Calculated properties

| formula | system | theory | remark | result |
|---|---|---|---|---|
| otherwise clean Ge(001) surface in its 2×1 reconstruction under −1.5% in-plane strain | reaction PH2* → PH* + H* (decomposition of an adsorbed fragment; the group's H moves to a surface Ge atom that is two bonds from its site, and its P atom bonds to a surface Ge atom that is two bonds from its site) at the two atoms of one dimer (Ge-PH2 and Ge-H), cell cross-section 2.48 nm² parallel to the surface | transition-state theory on r2SCAN+rVV10 | this method missed its lab check on barriers; a state with two lone dangling bonds may have a lower, spin-polarized form; its electronic state is in doubt; the path was followed in a higher electronic state | common logarithm of the reaction rate constant over the barrier (s⁻¹) at T = 300 °C 1.0; common logarithm of the reaction rate constant over the barrier (s⁻¹) at T = 400 °C 2.8; common logarithm of the reaction rate constant over the barrier (s⁻¹) at T = 500 °C 4.2 |
| Si(111) with every top Si atom bearing a single H | etch step (*Si)3SiH + HF(g) + H2O(g) → (*Si)3SiF + H2(g) + H2O(g) (HF replacing H, with H2O as the proton's relay), simulation cell with a 1.15 nm² cross-section parallel to the surface | transition-state theory on ωB97M-V//r2SCAN+rVV10 | r2SCAN+rVV10 missed its lab check on barriers | log10 of the rate constant (s⁻¹) from the adsorbed state at 25 °C -11.3; log10 of the rate constant (s⁻¹) from the adsorbed state at 250 °C -2.0; log10 of the rate constant (s⁻¹) from the adsorbed state at 600 °C 2.8 |
| (110) surface of molybdenum carrying 3.6 Cl per nm² on the terrace | etch step *MoO2 + *Cl → MoO2Cl(g) (the Mo is an adatom, and takes Cl from the terrace), simulation cell with a 1.12 nm² cross-section parallel to the surface | transition-state theory on r2SCAN+rVV10 | not checked against measurements; a higher saddle may lie on the way; the products lie above the transition state | log10(k [s⁻¹]) of the activated step at 25 °C 2.6; log10(k [s⁻¹]) of the activated step at 250 °C 6.9; log10(k [s⁻¹]) of the activated step at 600 °C 9.2 |
| GaAs(110), with one OH on each top Ga and one H on each top As | etch step *Ga + *OH + HI(g) → *Ga-I + H2O(g) (HI turning OH into H2O), simulation cell with a 1.35 nm² cross-section parallel to the surface | transition-state theory on rev-vdW-DF2//r2SCAN+rVV10 | not checked against measurements; a higher saddle may lie on the way; the saddle covers only a later part of the step; the surface is metastable, as it has a lower form | common logarithm of k in s⁻¹ from the starting state of the path, 25 °C 10.3; common logarithm of k in s⁻¹ from the starting state of the path, 250 °C 11.1; common logarithm of k in s⁻¹ from the starting state of the path, 600 °C 11.5 |
| amorphous SiO2 with a surface F coverage of 4.1 nm⁻² | etch step (*O)SiF3 + HF(g) + HF(g) → *OH + HF(g) + SiF4(g) (HF breaking the last Si-O back bond, with a second HF as the proton's relay; once the site has reacted with 1 HF), reacting Si initially has nearest neighbors F at 1.56, 1.57 and 1.57 Å and O at 1.61 Å and loses its bond to the one at 1.61 Å, 1.45 nm² cell | transition-state theory on r2SCAN+rVV10 | this method missed its lab check on barriers; one patch of a glass that a learned potential made; one site of one small amorphous model; the surface is metastable, as it has a lower form | log10 of the rate constant in s⁻¹ for reaction from the adsorbed state at 25 °C -0.1; log10 of the rate constant in s⁻¹ for reaction from the adsorbed state at 250 °C 4.7; log10 of the rate constant in s⁻¹ for reaction from the adsorbed state at 600 °C 7.1 |
| clean (010) facet of α-MoO3 | ligand transfer O* + Htfac → O-H* + tfac* (tfac = trifluoroacetylacetonate), which hands tfac to a top Mo atom (originally bonded to 6 O), simulation cell with a 1.29 nm² cross-section parallel to the surface | transition-state theory on HSE06-D3(BJ)//r2SCAN+rVV10 | not checked against measurements; a lower path may exist; the slab may be too thin | log10 of the rate constant (s⁻¹) from the adsorbed state at 150 °C -5.1; log10 of the rate constant (s⁻¹) from the adsorbed state at 250 °C -1.8; log10 of the rate constant (s⁻¹) from the adsorbed state at 350 °C 0.4 |
| β-Si3N4(0001) with a mixed termination of 6.0 NH2 nm⁻² and 6.0 NH nm⁻² | etch step (*N)2SnF2 + HCl(g) → (*N)SnClF2 + *NH (HCl breaking the Sn-N back bond; once the site has reacted with 1 HF; Sn in place of the reacting Si atom; the site also has a dative bond to *NH2), computational cell spanning 1.50 nm² in the surface plane | transition-state theory on RPBE//r2SCAN+rVV10 | r2SCAN+rVV10 missed its lab check on barriers; a higher saddle may lie on the way; a lower adsorbed state, with the proton already passed, may exist; a proton is already shared or passed in the adsorbed state | log10 of the rate constant in s⁻¹ for reaction from the adsorbed state at 25 °C -45.3; log10 of the rate constant in s⁻¹ for reaction from the adsorbed state at 250 °C -20.4; log10 of the rate constant in s⁻¹ for reaction from the adsorbed state at 600 °C -7.2 |
| Si0.5Ge0.5(001)-(2×1) with H background coverage around the reaction site, fully strained to Si (−2.0%) | reaction Cl* + H* → HCl(g) (recombinative desorption) at neighbouring atoms of two dimers in one row (Si-Cl and Si-H), cell cross-section 2.36 nm² parallel to the surface | transition-state theory on HSE06-D3(BJ)//r2SCAN+rVV10 with a ωB97M-V cluster correction | r2SCAN+rVV10 missed its lab check on barriers; a lower path may exist; one random arrangement of the alloy; the products lie above the transition state; the saddle may be that of another motion | common logarithm of the reaction rate constant over the barrier (s⁻¹) at T = 400 °C -11.1; common logarithm of the reaction rate constant over the barrier (s⁻¹) at T = 600 °C -5.4; common logarithm of the reaction rate constant over the barrier (s⁻¹) at T = 800 °C -1.9; common logarithm of the reaction rate constant over the barrier (s⁻¹) at T = 1000 °C 0.6 |
| OH-terminated α-Al2O3(0001) with a bridging-OH coverage of 15.3 per nm² | reaction O-H* + O-ZnEt* → (O)2Zn* + C2H6 (later ligand exchange; following O-H* + ZnEt2 → O-ZnEt* + C2H6; the grafted Zn is bonded to one O and two OH of the surface), cell cross-section 1.37 nm² parallel to the surface | transition-state theory on ωB97M-V//r2SCAN+rVV10 | r2SCAN+rVV10 missed its lab check on barriers | common logarithm of the reaction rate constant over the barrier (s⁻¹) at T = 100 °C -5.9; common logarithm of the reaction rate constant over the barrier (s⁻¹) at T = 200 °C -2.0; common logarithm of the reaction rate constant over the barrier (s⁻¹) at T = 300 °C 0.6; common logarithm of the reaction rate constant over the barrier (s⁻¹) at T = 400 °C 2.4 |
| H-covered Si(001)-2×1, with one Sn atom as the first atom's partner in its dimer | reaction H* + H* → H2(g) (recombinative desorption) at neighbouring atoms of two dimers in one row (Si-H and Si-H), cell cross-section 2.36 nm² parallel to the surface | transition-state theory on rev-vdW-DF2//r2SCAN+rVV10 | r2SCAN+rVV10 missed its lab check on barriers | common logarithm of the reaction rate constant over the barrier (s⁻¹) at T = 400 °C -1.3; common logarithm of the reaction rate constant over the barrier (s⁻¹) at T = 600 °C 2.3; common logarithm of the reaction rate constant over the barrier (s⁻¹) at T = 800 °C 4.5; common logarithm of the reaction rate constant over the barrier (s⁻¹) at T = 1000 °C 6.1 |
| α-AlF3(01-12) at its sixfold site | ligand transfer F* + Hacac → acac* + HF, which hands acac to a top Al atom (originally bonded to 6 F), 1.92 nm² cell | transition-state theory on RPBE//r2SCAN+rVV10 | r2SCAN+rVV10 missed its lab check on barriers; a lower path may exist; the barrier may be largely the molecule's release from another site | log10 of the rate constant (s⁻¹) from the adsorbed state at 150 °C -14.9; log10 of the rate constant (s⁻¹) from the adsorbed state at 250 °C -9.7; log10 of the rate constant (s⁻¹) from the adsorbed state at 350 °C -6.1 |
| H-terminated Si0.75Ge0.25(001)-(2×1) apart from the reaction site | reaction Cl* + H* → HCl(g) (recombinative desorption) at neighbouring atoms of two dimers in one row (Si-Cl and Si-H), cell cross-section 2.41 nm² parallel to the surface | transition-state theory on HSE06-D3(BJ)//r2SCAN+rVV10 with a CCSD(T) cluster correction | r2SCAN+rVV10 missed its lab check on barriers; a lower path may exist; one random arrangement of the alloy; the saddle may be that of another motion | common logarithm of the reaction rate constant over the barrier (s⁻¹) at T = 400 °C -9.7; common logarithm of the reaction rate constant over the barrier (s⁻¹) at T = 600 °C -4.1; common logarithm of the reaction rate constant over the barrier (s⁻¹) at T = 800 °C -0.6; common logarithm of the reaction rate constant over the barrier (s⁻¹) at T = 1000 °C 1.8 |
| clean Si(001)-2×1, strained by +1.5% in its plane | reaction Al (adatom) + Si (top layer) → Al (top layer) + Si (adatom) (an adatom's exchange into the top layer), 2.44 nm² cell | transition-state theory on RPBE//r2SCAN+rVV10 | not checked against measurements; a bare dimer is flat rather than buckled in some state; a higher saddle may lie on the way; its electronic state is in doubt; on this stretched face a flat dimer may be lower | common logarithm of the reaction rate constant over the barrier (s⁻¹) at T = 400 °C 4.1; common logarithm of the reaction rate constant over the barrier (s⁻¹) at T = 600 °C 6.1; common logarithm of the reaction rate constant over the barrier (s⁻¹) at T = 800 °C 7.4; common logarithm of the reaction rate constant over the barrier (s⁻¹) at T = 1000 °C 8.2 |
| amorphous HfO2 with 6.7 OH per nm² | etch step HF(g) → F (on 1 Hf) + H (on 1 O) (HF splitting its H-F bond, starting over Hf and O), 1.19 nm² cell | transition-state theory on ωB97M-V//r2SCAN+rVV10 | not checked against measurements; one patch of a glass that a learned potential made | log10 of the rate constant (s⁻¹) from the adsorbed state at 25 °C 8.7; log10 of the rate constant (s⁻¹) from the adsorbed state at 250 °C 10.3; log10 of the rate constant (s⁻¹) from the adsorbed state at 600 °C 11.1 |
| amorphous InGaZnO4 with 6.9 OH per nm² | reaction O-SiH2(NHtBu)* + H2O → O-SiH2(OH)* + tBuNH2 (co-reactant's ligand exchange; following O-H* + SiH2(NHtBu)2 → O-SiH2(NHtBu)* + tBuNH2; the grafted Si is bonded to one O of the surface), 1.16 nm² cell | transition-state theory on rev-vdW-DF2//r2SCAN+rVV10 | r2SCAN+rVV10 missed its lab check on barriers; one patch of a glass that a learned potential made | log10 of the rate constant in s⁻¹ from the adsorbed state at 300 °C 9.1; log10 of the rate constant in s⁻¹ from the adsorbed state at 400 °C 9.6 |
| clean Ru(0001) | reaction WF4* → WF3* + F* (further dissociation; following WF6 → WF5* + F* and then WF5* → WF4* + F*; the grafted W is bonded to three Ru of the surface), cell cross-section 1.01 nm² parallel to the surface | transition-state theory on RPBE//r2SCAN+rVV10 | not checked against measurements | common logarithm of the reaction rate constant over the barrier (s⁻¹) at T = 100 °C -3.3; common logarithm of the reaction rate constant over the barrier (s⁻¹) at T = 200 °C 0.2; common logarithm of the reaction rate constant over the barrier (s⁻¹) at T = 300 °C 2.5; common logarithm of the reaction rate constant over the barrier (s⁻¹) at T = 400 °C 4.1 |